We ran GGA-PBEsol on Co₃PdGeSi₃ [R3] and found that its formation energy is -0.51 eV/atom. When HfTi4VN6 [P4/mmm] is calculated with mBEEF, the electronic density of states near the Fermi level (within about 0.4 eV) is 0.509 states/eV per atom. We ran r²SCAN on Ti2GaGe3 [Amm2] (+2.4% biaxial strain in the (001) plane) and found that its V/N is 16.4 Å³ per atom. We ran M05 on Na2TiTeO6 [R3] (-2.4% biaxial strain in the (0001) plane, other dimensions held) and found that its calculated E_gap is 5.73 eV. When AlGa₃AsP₃ [Pm] is calculated with GGA-PBEsol (remark: without LO-TO splitting), the ω_max(Γ) is 432 cm^-1. We ran GGA-PBEsol on InYAgNaI₆ [R3] (+2% (0001) biaxial strain) and found that its min. optical phonon freq. at Γ (imag. as negative) is 29.44 cm^-1. We ran HISS on CuRuZr₄ [Cmmm] (+1% (100) biaxial strain, out-of-plane dimension fixed) and found that its calculated E_gap is 0.00 eV. We ran GGA-PBEsol on LaAu2InO4 [P-3m1] and found that its formation energy is -1.50 eV/atom. When Ga₂In₂AsSbP₂ [Pm] is calculated with HSE, the lattice parameter along the a axis is 6.816 Å, the b lattice parameter is 4.171 Å, the lattice parameter c is 7.218 Å, the mass per unit volume is 5.080 g/cc, the average nearest-neighbor distance is 2.466 Å and the conventional unit cell angle β is 90.17 °. When RbSi2N2I3 [Pmmn] is calculated with GGA-PBEsol, the formation energy is -0.33 eV/atom. When ScCsS₂O₈ [P-3m1] is calculated with RS-DDH, the calculated smallest valence-to-conduction band gap at the same k-point is 8.443 eV. We ran HSE12s on GaPdRhMg [F-43m] and found that its electronic density of states near the Fermi level (within about 0.2 eV) is 0.317 states/eV per atom and its average Fermi velocity is 6.547 10⁵ m/s.